First-principles data

Q: What does r²SCAN+rVV10 give for an isolated slab with 6 metal-atom layers built from bulk antipolar Pbca HfO$_{2}$ in the (010) orientation (indexed on a 10.0 × 5.2 × 5.0 Å cell, at +3% biaxial strain, bare) (remark: not checked against measurements)?
A: The interlayer separation Δz between cation planes 1 and 2 (plane 1 at the surface, two-face average) is 2.522 Å, the interlayer separation Δz between cation planes 2 and 3 (plane 1 at the surface, two-face average) is 2.644 Å and the interlayer separation Δz between cation planes 3 and 4 (plane 1 at the surface, two-face average) is 2.546 Å.